First-principles data

monoclinic ZnAl2GeN4 (Pm, no. 6), at the lattice parameters of ZnAl2SnN4 by r2SCANh -> theoretical smallest direct gap 2.312 eV
HgTe (Pmmn) by DFT (PBEsol) (remark: doubtful: the gap is so narrow that the bands may be crossed or inverted) -> theoretical smallest direct gap 0.133 eV [measured: HgTe (F-43m): band gap 0.0 eV (300 K)]